[LAK ΔSCF on r²SCAN geometries] amorphous InGaZnO4 (cooled at 3 K/ps), In atom (with a share of the trapped electrons; neighbours O at 2.09, 2.31, 2.35 and 2.45 Å; nearest metal Ga at 2.82 Å; 1.87 Å from the defect) at an O vacancy (charge 0; the missing O was bonded to 1 In and 2 Ga; nearest metals Ga at 1.7 Å, In at 1.9 Å, Ga at 2.4 Å, In at 3.3 Å and Ga at 3.4 Å) (remark: not checked against measurements; a learned potential made the glass): ΔBE(In 3d) relative to the In mean in the defect-free film = 0.06 eV